First-principles data

Li₂Mn₃F₈ (No. 2) / r²SCAN+U / G 27 GPa / Young's modulus 71 GPa
MoF₃ (No. 167) / r²SCAN+U / G 20 GPa / Young's modulus 48 GPa
chalcopyrite BeSiN₂ / r²SCAN / G 188 GPa / Young's modulus 447 GPa
rock-salt ZnO (Fm-3m) / r²SCAN / G 74.6 GPa / Young's modulus 198 GPa; vs measured: ZnO (P63mc): shear modulus 45.6 GPa (ceramic, pore-free), Young's modulus 129 GPa (approximate, value used for microwire)
CaAlO(BO₃) (No. 37) / r²SCAN / G 30 GPa / Young's modulus 81 GPa
Ta₄NiGa (No. 125) / r²SCAN / G 115 GPa / Young's modulus 291 GPa
Nb₃AlC₂ (No. 194) / PBEsol / G 147.6 GPa / Young's modulus 360 GPa
hexagonal Li2O2 (P63/mmc) / r²SCAN+rVV10 / G 60 GPa / Young's modulus 146 GPa
SbO2(OH) (Fdd2) / r²SCAN / G 64 GPa / Young's modulus 158 GPa
zinc-blende InP / r²SCAN / G 34 GPa / Young's modulus 88 GPa; vs measured: shear modulus 33 GPa, Young's modulus 89 GPa
Nb₃Co₂Si (No. 227) / r²SCAN / G 61 GPa / Young's modulus 166 GPa
VS (No. 194) / r²SCAN / G 66 GPa / Young's modulus 162 GPa
MnSnF6 (R-3) / r²SCAN+U / G 20 GPa / Young's modulus 43 GPa
AlTi₂V₂N₃ (No. 194), nonmagnetic calculation / r²SCAN / G 151 GPa / Young's modulus 371 GPa
γ-P3N5 (Imm2) / r²SCAN / G 129 GPa / Young's modulus 298 GPa
Ti₃Sn (No. 221) / PBEsol / G 40 GPa / Young's modulus 108 GPa